Simulation summary

Formula, Case, Method, Volume per cation site (at the transition state) [Å³], Computed band gap (at the transition state) [eV]
"cation–anion codoped Pca2₁ ZrO2 (Sc on 6.25% of cation sites, F on 3.12% of anion sites)", "stress-free, one Zr30Sc2O62F2 SQS, homogeneous ferroelectric reversal along the tetragonal-mediated path", r2SCAN+rVV10, 33.90, 4.66